Computed values

[TM] Mg4La2PdAu (Amm2, #38), neutral nitrogen interstitial (N_{i}), 32-atom supercell: density of states within about 0.4 eV of the Fermi energy = 0.597 states/eV per atom
[HSE12s] ScAsTe (P4/nmm, #129): density of states within about 0.4 eV of the Fermi energy = 0.260 states/eV per atom
[MS1] Zr6FeAs2 (P-62m, #189), substitutional tin on the arsenic site (SnAs), 1/6 substitution: density of states within about 0.4 eV of the Fermi energy = 0.916 states/eV per atom
[r²SCAN] ordered Hf0.25Zr0.75As0.125P0.875 (P4/mmm, #123), large pair separation: density of states within about 0.4 eV of the Fermi energy = 0.430 states/eV per atom, defect–defect interaction energy (negative if attractive) = 0.070 eV
[SOGGA11] Ru5Pt3 (C2/m, #12): density of states within about 0.4 eV of the Fermi energy = 1.156 states/eV per atom
[TM] Ni3AgAl2 (P4/mmm): density of states within about 0.4 eV of the Fermi energy = 0.479 states/eV per atom
[TASK] Ge3Si5C6 (Cm), neutral Si vacancy (site 4 of 5), 42-atom cell: density of states within about 0.4 eV of the Fermi energy = 0.079 states/eV per atom
[rVV10] TaSe2 (P-6m2), Y substituting for Ta (site 3 of 3), 25% Y: density of states within about 0.4 eV of the Fermi energy = 0.755 states/eV per atom
[r²SCAN+SOC] YSi3 (I4/mmm), In substituting for Si (site 2 of 2), 1 in 24: density of states within about 0.4 eV of the Fermi energy = 0.341 states/eV per atom
[HSE06] Ti8Ta2Rh (P-1, #2), substitutional manganese on the titanium site (MnTi) (next to 1 Rh, 1 Ta and 9 Ti), 1/24 substitution: density of states within about 0.4 eV of the Fermi energy = 0.736 states/eV per atom
[TM] Sc6Si2Te3Se (P-1): density of states within about 0.4 eV of the Fermi energy = 0.370 states/eV per atom
[r²SCAN] In2Se (P63/mmc, #194) (remark: doubtful): density of states within about 0.4 eV of the Fermi energy = 0.254 states/eV per atom
[HSE06] Mg2LaPt2 (P2/m), Sn substituting for Mg, 1 in 12: density of states within about 0.4 eV of the Fermi energy = 0.429 states/eV per atom
[PBEsol] Ti4C2PSe (P-6m2, #187), substitutional germanium on the carbon site (GeC), 1/8 substitution: density of states within about 0.4 eV of the Fermi energy = 0.435 states/eV per atom
[r²SCAN+SOC] Ti3S4Se2 (P3m1, #156), substitutional phosphorus on the selenium site (PSe) (site 2 of 2), 1/8 substitution: density of states within about 0.4 eV of the Fermi energy = 0.222 states/eV per atom
[PBEsol] Ti4Co7Ge6 (Im-3m, #229), substitutional manganese on the titanium site (MnTi), 1/8 substitution: density of states within about 0.4 eV of the Fermi energy = 0.664 states/eV per atom, spin polarization near E_F = 4.01 %, total magnetic moment per cell = 4.368 μ_B, highest spin magnetic moment among all atomic sites = 3.473 μ_B